DFT results

We ran HSE06 hybrid DFT on KBrF₂ in P6₃/mmc, no. 194 (remark: without LO-TO splitting) and found that its highest-frequency Γ mode without LO–TO splitting is 518 cm^-1.